{"compound": "m-hafnium oxide", "system": "point defect As_O, lowest-energy structure taken separately for each charge", "method": "DFT (r2SCAN)", "remark": "not checked against measurements", "lowest principal value of the elastic dipole (positive if it expands the crystal) (charge -1, Fermi level at the valence band top) [eV]": -0.5, "middle principal value of the elastic dipole (positive if it expands the crystal) (charge -1, Fermi level at the valence band top) [eV]": 13.8, "highest principal value of the elastic dipole (positive if it expands the crystal) (charge -1, Fermi level at the valence band top) [eV]": 29.7}
{"compound": "silicon (100)-(2×1) with a single fluorine on each dimer atom", "system": "etch step (*Si)2(*SiF)Si• + SF6(g) → (*Si)2(*SiF)SiF + SF5(g) (the dangling bond taking F from SF6), cell area 1.18 nm²", "method": "r2SCAN+rVV10", "remark": "this method missed its lab check on barriers; semilocal DFT tends to lower or remove radicals' barriers", "activation barrier (from the adsorbed state) [eV]": 0.54, "transition-state energy (relative to the separated reactants) [eV]": 0.23, "overall barrier (largest rise from any state to a later one, desorption included) [eV]": 0.54}
{"compound": "CH3N* → CH2N* + H* on Al/Rh-terminated RhAl(110)", "method": "rev-vdW-DF2", "C-H distance in the transition state (breaking bond) [Å]": 1.54, "magnitude of the transition state's imaginary frequency (rigid slab) [cm-1]": 774, "net Bader charge on the adsorbate in the transition state [e]": -0.87, "zero-point correction to the forward barrier [eV]": -0.14}
{"compound": "gaseous SnMe2(tBu)⁻", "system": "singlet, anion of: (tert-butyl)dimethyltin", "method": "ωB97X-D3(BJ)", "Hirshfeld charge on the Sn atom [e]": -0.02, "Hirshfeld charge on each methyl ligand [e]": -0.30, "Hirshfeld charge on the tert-butyl ligand [e]": -0.38}
{"compound": "bare W(110) vs. amorphous Si3N4, NH2 and NH densities 4.3 and 4.3 nm⁻²", "system": "initial uptake of tetrakis(dimethylamido)hafnium after the inhibitor C6H6 (100 Pa; a full layer wherever it stays), 10 Pa precursor partial pressure", "method": "transition-state theory on r2SCAN+rVV10 (no better than guessing on published processes)", "remark": "this method missed its lab check on sticking probabilities; first steps on ideal surfaces, not a film's selectivity; one patch of a glass that a learned potential made; the slab has a lower form; this approach missed its lab check on selectivity; uptake on W(110) is rough", "log10 of the uptake rate on W(110) over that on Si3N4 (150 °C)": -16.8, "log10 of the uptake rate on W(110) over that on Si3N4 (250 °C)": -14.0, "log10 of the uptake rate on W(110) over that on Si3N4 (350 °C)": -11.8}
{"compound": "Ru (ruthenium)", "space_group": "Fm-3m", "system": "1/6[11-2](111) slip, on the plane adjacent to an intrinsic stacking fault (twinning path)", "method": "DFT (r2SCAN)", "remark": "not checked against measurements", "unstable stacking fault energy (relaxed only along the normal, relative to the perfect crystal) [mJ/m²]": 187, "fraction of the slip at the energy's maximum (relaxed only along the normal)": 0.53, "greatest restoring stress (relaxed only along the normal) [GPa]": 15.65, "fault energy after the whole slip (relaxed only along the normal, relative to the perfect crystal) [mJ/m²]": -427}
{"compound": "bare Mo(110)", "system": "ordered monolayer of the carboxylic acid C7H6O2 (R-COOH → RCOO* + ½ H2, R = phenyl), 3.58 molecules per nm², 1 per cell", "method": "optB88-vdW on rev-vdW-DF2 geometries", "remark": "not checked against measurements; a carboxylate has bent over, and binds through its carbon too", "reaction energy per molecule (from the uncoated surface and the gas, negative if favourable) [eV]": -2.76}
{"compound": "Co(acac)3/SiH2Cl2 thermal ALD process for CoSi on CoSi(100) with mixed Co/Si termination", "system": "doses: 10 Pa for 2 s then 100 Pa for 10 s, with 5 s purges, acac: acetylacetonate", "method": "a mean-field microkinetic model on optB88-vdW//rev-vdW-DF2 (worse than guessing on published processes)", "remark": "this model missed its lab check; the model has no sink for the precursor's carbon, so any that stays limits growth; some by-products' volatility is assumed; no growth of CoSi, with solid SiO2 favoured; that may be false, as this functional puts deposition too far uphill; not yet steady", "net Co growth per cycle (100 °C) [atoms/nm²]": 0.00, "net Si growth per cycle (100 °C) [atoms/nm²]": 0.00}
{"compound": "m-phase Hf0.5Zr0.5O2 (P21/c), La dopant at 6.25% of cation sites, O vacancies at 1.56% (charge-compensating) and 1.56% (uncompensated) of O sites", "system": "fully relaxed Hf15Zr15La2O62 supercell, one special quasi-random structure", "method": "r2SCAN+rVV10", "remark": "not checked against measurements", "shortest edge of the pseudocubic cell [Å]": 5.118, "middle edge of the pseudocubic cell [Å]": 5.240, "longest edge of the pseudocubic cell [Å]": 5.283}
{"compound": "SiHCl adsorbed on Si-terminated hexagonal MoSi2(10-11)", "method": "r2SCAN+rVV10//rev-vdW-DF2", "remark": "the same calculation in rev-vdW-DF2 missed its lab check", "formation energy (against SiH4(g), HCl(g) and H2(g)) [eV]": -1.75}
{"compound": "gas-phase reaction VO(OMe)3 → VO(OMe)2 + OMe", "method": "PBE0-D3(BJ)", "V-O distance to the leaving ligand in the reactant [Å]": 1.755, "total Wiberg-Mayer bond order to the leaving ligand": 0.93, "relaxed force constant of the bond that breaks [N/m]": 413, "Bader charge on the leaving ligand in the reactant [e]": -0.50, "electronic dissociation energy to unrelaxed fragments [kJ/mol]": 383}
{"compound": "amorphous Si30B8O72 (borosilicate glass, 4 B : 15 Si)", "system": "reaction B-O + HF → B-F + H-O of one molecule with one B-O bond, one typical site, d(B–O) = 1.36 Å, ∠B–O–Si = 145°, attacked B coordination 3 O, leaving O coordination 1 B + 1 Si", "method": "rev-vdW-DF2 on r2SCAN+rVV10 geometries", "remark": "not checked against measurements; the glass is a bond-switching model", "energy of the molecule beside the bond before it reacts (relative to the free gas and the empty glass) [eV]": -0.39}
{"compound": "amorphous InGaZnO4", "system": "In atom (bonded to 6 O; 3.32 Å from the defect) at interstitial H (charge +1; as a hydroxyl; nearest metals In at 2.3 Å, Ga at 2.4 Å, In at 2.5 Å, Ga at 2.6 Å and Ga at 2.9 Å)", "method": "DFT (r2SCAN)", "remark": "such values missed their lab check, which had only other elements; a learned potential made the glass", "quadrupole coupling C_Q of ¹¹⁵In [MHz]": 133, "field-gradient asymmetry η": 0.56}
{"compound": "fluorine incorporated in place of oxygen in an amorphous oxide of In, Ga and Zn in the atomic ratio 3:1:1", "system": "O site, pre-defect bonds 2.00/2.06 Å to Zn and 2.12/2.21 Å to In, EF = EC, vs. ½F2 and ½O2", "method": "DD-PBE0", "remark": "a learned potential made the glass; not checked against measurements; one site in one model", "formation energy (charge +1) [eV]": -0.81, "formation energy (charge -1) [eV]": 0.36}
{"compound": "amorphous In-Ga-Zn-O (In:Ga:Zn = 3:2:1)", "system": "O atom (bonded to 2 In and 2 Ga at 1.89 to 2.37 Å), defect-free quenched configuration #1", "method": "r2SCAN with semicore states", "remark": "such values missed their lab check; a learned potential made the glass", "quadrupole coupling C_Q of ¹⁷O [MHz]": 3.11}
{"compound": "organosilicate glass (SiCOH) with 25% of its bridges as Si-CH2-Si (Si32C16O48H32 model)", "system": "one HF molecule, diffusion bottleneck of a single cell, in an Si9C1O8 ring, centered 2.17 Å from the closest atom of the guest-free glass, closest contact d(H–O) = 1.57 Å", "method": "rev-vdW-DF2 on r2SCAN+rVV10 geometries", "remark": "not checked against measurements; the glass is a bond-switching model", "barrier to permeation (highest point of the easiest path through the glass, relative to the free gas) [eV]": 0.10, "barrier to diffusion (highest point of the easiest path through the glass, relative to the lowest site) [eV]": 0.57}
{"compound": "an adatom of O on free-standing monolayer WS2 (2H) under 2% biaxial tension", "method": "rev-vdW-DF2", "remark": "not checked against measurements", "formation energy when neutral (from O2 gas) [eV]": -0.47}
{"compound": "(31-44) twin boundary in hcp zirconium", "method": "DFT (r2SCAN)", "remark": "not checked against measurements; r2SCAN puts another bulk phase lower; a lower structure may exist; may depend on the cell's size; the boundary is a wide layer", "work of separation to the crystal's plain, relaxed faces [J/m²]": 2.94}
{"compound": "amorphous SiO2 layer between (001)-oriented TiN electrodes with an additional 1.7 oxygen atoms per square nanometre", "system": "Ti atom (bonded to 5 N at 1.98 to 2.17 Å; in the electrode's outer plane) in a stack", "method": "PBEsol ΔSCF on r2SCAN geometries", "remark": "atoms' shifts narrowly missed their lab check; one small model of the interface", "core-level Ti 2p3/2 binding energy (from the Fermi level, calibrated to one measured line) [eV]": 455.67, "core-level Ti 2p binding-energy shift (relative to the mean line inside the electrode) [eV]": 0.13, "initial-state part of the Ti 2p shift (relative to the mean line inside the electrode) [eV]": 0.16, "final-state (screening) part of the Ti 2p shift (relative to the mean line inside the electrode) [eV]": -0.03}
{"compound": "rearranged hydroxylated (OH-terminated) hexagonal La2O3(0001) surface at an adsorbed HF coverage of 5.0 nm⁻²", "system": "cell area 1.20 nm²", "method": "RPBE//r2SCAN+rVV10", "remark": "a rebuilt layer, which a real surface needn't reach", "shift of the vacuum level from the unmodified surface (against the potential deep in the slab) [eV]": 0.71}
{"compound": "vacuum-separated ZrO2 (010) slab containing 2 cation planes and constructed from the non-centrosymmetric orthorhombic structure (space group Pca2_1)", "system": "polar axis along c, 2 O per surface replaced by 2 F each, per 27 Å² cell", "method": "PBEsol on r2SCAN+rVV10 geometries", "remark": "not checked against measurements; the film left that phase as it relaxed, and what it became depends on the search; rough, as the bare film leaves this phase", "energy change from the bare film (per O replaced by 2 F, taking up HF and giving off H2O, negative if favorable) [eV]": -2.170}
{"compound": "AlN (aluminum nitride)", "space_group": "P63mc", "system": "Sb_N at the PSF on the (11-20) plane, R = 1/2[1-101], q = 0", "method": "HSE06 on r2SCAN geometries", "remark": "not checked against measurements", "segregation energy (on the site nearest the fault plane, negative if bound) [eV]": -1.436}
{"compound": "OH-terminated amorphous Ta2O5 (4.7 OH/nm²)", "system": "reaction O-H* + AlEt3 → O-AlEt2* + C2H6 (first ligand exchange), surface supercell of 1.27 nm²", "method": "r2SCAN+rVV10", "remark": "not checked against measurements; one patch of a glass that a learned potential made", "adsorption energy before reaction (negative if bound) [eV]": -2.00, "reaction energy (from the separated reactants to the separated products) [eV]": -3.37, "reaction energy (from the separated reactants to the separated products, at the best site found) [eV]": -3.60, "reaction energy (from the separated reactants to the adsorbed products, before desorption) [eV]": -2.77}
{"compound": "fourth transition state in the aqueous cleavage of the Si-O bond of Si(OSiH3)F2-OSiH3 (a cluster model of SiO2) by water", "system": "3 further explicit waters, in pure water, associative path; at this point: Si-O breaks", "method": "ωB97M-V/SMD//B3LYP-D4", "Si-O Wiberg bond order (bond to the leaving group)": 0.22, "intrinsic atomic orbital charge on the central Si [e]": 2.00, "intrinsic atomic orbital charge on the leaving O [e]": -0.86}
{"compound": "the reaction acac* → CH3C(O)CHC(CH2)O* + H* on Pt(111)", "system": "acac: acetylacetonate", "method": "rev-vdW-DF2", "C-H distance in the transition state (breaking bond) [Å]": 1.43, "magnitude of the transition state's imaginary frequency (rigid slab) [cm-1]": 848, "net Bader charge on the adsorbate in the transition state [e]": -0.24, "zero-point correction to the forward barrier [eV]": -0.16}
{"compound": "ZnO (zinc oxide)", "system": "point defect V_O, charge +2, atom: Zn with 3 O at 1.89 to 1.90 Å, 2.4 Å from the defect", "method": "r2SCAN ΔSCF", "remark": "such values missed their lab check, which had only other elements", "core-level Zn 2p binding-energy shift (relative to the perfect crystal) [eV]": 1.69, "initial-state part of the Zn 2p shift (relative to the perfect crystal) [eV]": 1.93, "final-state (screening) part of the Zn 2p shift (relative to the perfect crystal) [eV]": -0.24}
{"compound": "Sc-doped wurtzite GaN (41.7% of cations replaced), dopants in full columns along [0001]", "system": "no applied stress or strain, Ga28Sc20N48 cell, mono-domain", "method": "DFT (r2SCAN)", "remark": "the same calculation in r2SCAN+rVV10 missed its lab check", "piezoelectric constant d33 [pm/V]": 14.9, "piezoelectric constant d31 [pm/V]": -5.6, "piezoelectric constant d15 [pm/V]": -2.9, "piezoelectric constant d33,f of a clamped film (along c) [pm/V]": 8.54}
{"compound": "the hcp Os(0001) / bcc Mo(110) junction", "system": "listed from the bottom up, matched at 15:14 surface cells, strained by up to 0.7%, each crystal's close-packed rows turned from the last one's by 11°", "method": "DFT (r2SCAN)", "remark": "an idealized interface", "interlayer spacing (between the lower Os and the upper Mo) [Å]": 2.32, "shortest Os-Mo distance (between the lower Os and the upper Mo) [Å]": 2.50}
{"compound": "isolated neutral F–Cr diatomic system", "system": "ΔE = E_pair − ΣE_atom, lowest electronic state identified", "method": "scalar-relativistic ωB97M-V", "remark": "not checked against measurements", "interaction energy (0.9 Å apart) [eV]": 47.71, "interaction energy (1 Å apart) [eV]": 28.47, "interaction energy (1.1 Å apart) [eV]": 16.07, "interaction energy (1.2 Å apart) [eV]": 7.673, "interaction energy (1.3 Å apart) [eV]": 2.044, "interaction energy (1.4 Å apart) [eV]": -1.403}
{"compound": "the aqueous cleavage of the Sn-O bond of Sn(CH3)(OH)2-OSn(OH)2CH3 (a cluster model of a tin-oxo resist) by HO2⁻ (keeping its O-O bond)", "system": "3 further explicit waters, etchant at 1 mol/L, a path on which the metal first binds the new group", "method": "ωB97M-V/SMD//B3LYP-D4", "remark": "this method missed its lab check; the change with temperature is unreliable; rough, as its top isn't a saddle; the metal has fewer neighbors than in many solids, so may react far more easily than its film; the metal may hold too few waters; ωB97M-V's barriers on metals are below measured ones; forms with a further bridge, which can be much lower, were left out", "Gibbs energy barrier at 80 °C (largest rise from the reactants or any minimum reached first) [kJ/mol]": 37.3, "log10 of the Eyring rate per bond in s⁻¹ (80 °C, 1 mol/L of etchant)": 7.4}
{"compound": "ionizing electron–IrH(CO)4 collision producing IrH(CO)3 + CO⁺ + 2e in the gas phase", "method": "B2GP-PLYP-D3(BJ)//ωB97X-D3(BJ)", "remark": "not checked against measurements", "thermochemical threshold energy at 0 K [eV]": 15.28}
{"compound": "the gas-phase ion-pair formation e⁻ + SbHCl → SbCl⁺ + H⁻ + e⁻", "method": "ωB97M-V//ωB97X-D3(BJ)", "remark": "not checked against measurements", "thermochemical threshold energy at 0 K [eV]": 10.11}